Computed values

formula, space group, case, functional, result
BaMnWO6, P312, "+2% uniaxial strain along [11-20], other dimensions held", HSEsol, computed band-gap energy 3.52 eV
CaZnSi3, No. 107, -, r²SCAN+SOC, formation energy -0.13 eV atom⁻¹
CsRb3TeHI, No. 44, -, hybrid DFT (HSE06), mean nearest-neighbour distance of Rb 3.145 Å
Ir4Ga3Zn, No. 123, -, DFT (PBEsol), formation energy -0.38 eV atom⁻¹